First-principles data

When Mo12Co3Ir (Fm-3) is calculated with r2SCAN, the density of states within about 0.4 eV of the Fermi level is 0.874 states/eV per atom, the spin polarisation near the Fermi level is -19.92 %, the largest spin moment on one atom is 1.751 μB and the energy of mixing from Mo3Ir and Mo3Co in the Pm-3n structure is -6.091 meV/atom.
We ran HSE06+D3(BJ) on the neutral point defect Vac_Sn (site 4 of 4) in ordered SnS1.75Te0.25 (Pm) (24-atom simulation cell) and found that its density of states within about 0.4 eV of the Fermi level is 0.005 states/eV per atom.
We ran r2SCAN on the neutral point defect Vac_Ge (site 2 of 3) in ZrFe6Ge6 (P6/mmm) (39-atom simulation cell) (remark: not the ground state) and found that its density of states within about 0.4 eV of the Fermi level is 0.536 states/eV per atom, its spin polarisation near the Fermi level is -13.19 %, its net spin moment of the cell is 41.33 μB and its largest spin moment on one atom is 2.424 μB.
We ran r2SCAN+SOC on Ca3Mg3In8 (C2/m) and found that its density of states within about 0.4 eV of the Fermi level is 0.323 states/eV per atom.